Calculated properties

When rhombohedral AlCl₃ in R3̄, #148 (at 3 GPa) is calculated with r²SCAN+D3(BJ) (remark: without LO-TO splitting), the highest optical phonon frequency at Γ is 459 cm-1.
We ran GGA-PBEsol on rhombohedral ordered In$_{0.6}$Ga$_{0.4}$As$_{0.8}$Sb$_{0.2}$ in R3m, #160 (+2% isotropic strain within the (0001) plane) (remark: without LO-TO splitting) and found that its highest optical phonon frequency at Γ is 248 cm-1.
We ran MS-PBEl on monoclinic Ti$_6$Zr$_3$CN$_2$ in C2/m, #12 and found that its DOS near E$_F$ (about ±0.4 eV) is 0.691 states/eV per atom and its energy of mixing ΔE$_{mix}$ (reference states: ZrTi$_2$N and ZrTi$_2$C, both in space group Cmmm) is -3.188 meV/atom.
We ran r²SCAN+D4 on tetragonal AgBO$_2$ in I$\bar{4}$2d, #122 and found that its electron band mass is 0.48 m0.
We ran PET-OMat-S+D3(BJ) (machine-learned potential) on Hf2SeS3 in P-3m1 and found that its energy of mixing ΔE$_{mix}$ (reference states: HfS$_2$ and HfSe$_2$, both in space group P$\bar{3}$m1) is 3.273 meV/atom.
We ran GGA-PBEsol on Ca2PtO4 in Pbam and found that its lowest zone-centre optic mode frequency (negative when imaginary) is 95.37 cm-1, its mean electronic dielectric constant ε$_∞$ is 5.245 and its zero-frequency electronic refractive index (directional average) is 2.290.
We ran HSE on monoclinic ordered Hf$_{0.5}$ZrTi$_{0.5}$N in Pm, #6 and found that its calculated bandgap energy is 0.00 eV.
When rhombohedral In$_5$N$_4$ in R$\bar{3}$m, #166 is calculated with r²SCAN+D3(BJ), the DOS near E$_F$ (about ±0.2 eV) is 0.073 states/eV per atom.